Computed values

[DFT-HSE06] LiKSe in P4/nmm, #129: computed band gap = 3.53 eV
[DFT-HSE06] La3GaI4 in Immm: computed band gap = 0.00 eV
[DFT-r2SCAN] NiAs-type magnesium oxide in P6_3/mmc, #194, spin polarization neglected: computed band gap = 5.34 eV [lab value: MgO (magnesia, Fm-3m): band gap 7.8 eV]
[r²SCAN+rVV10] AlNi2KO6 in C2/m, #12: computed band gap = 1.99 eV
[DFT-r2SCAN] Mn2YNaO6 in Pmc2_1, #26: computed band gap = 1.50 eV
[DFT-HSE06] RbInSn2 in P212121: computed band gap = 0.62 eV
[DFT-HSE06] GaAu4Cs3 in Pmmn, #59: computed band gap = 0.00 eV
[DFT-HSE06] InPb2O3Br in P222_1, #17: computed band gap = 2.40 eV
[DFT-HSE06] antimony monoiodide in C2/m, #12: computed band gap = 1.31 eV
[DFT-HSE06] K2BaO2 in P-3m1: computed band gap = 3.76 eV
[DFT-HSE06] manganese selenide in P-3m1, #164: computed band gap = 2.74 eV [lab value: MnSe (NaCl type, Fm-3m): band gap 2.5 eV]
[DD-r²SCANH] ScAlSi2O7 in C2: computed band gap = 8.39 eV
[DFT-HSE06] AlOHF2 in C2/m, #12: computed band gap = 7.33 eV
[r²SCAN+rVV10] AuPtLa in P-62m, #189: computed band gap = 0.00 eV
[r²SCAN+rVV10] Yb2CsBr5 in I4/mcm, #140: computed band gap = 1.10 eV
[DFT-r2SCAN] Ti2Al3 in P4/m: computed band gap = 0.00 eV